* BaYCuTe₂Se in Cmcm, at 300 K: r2SCAN+rVV10 a-axis lattice thermal conductivity 2.2 W m⁻¹ K⁻¹, lattice thermal conductivity along the b axis 1.5 W m⁻¹ K⁻¹, κph ∥ c 2.1 W m⁻¹ K⁻¹
* Sr₂CoNbO₆ in Fm-3m, hole transport: r2SCAN+U+SOC thermoelectric power at 600 K and a carrier density of 1e+18 cm⁻³ 895 μV/K, thermoelectric power at 600 K and a carrier density of 1e+19 cm⁻³ 697 μV/K, thermoelectric power at 600 K and a carrier density of 1e+20 cm⁻³ 499 μV/K, thermoelectric power at 600 K and a carrier density of 1e+21 cm⁻³ 302 μV/K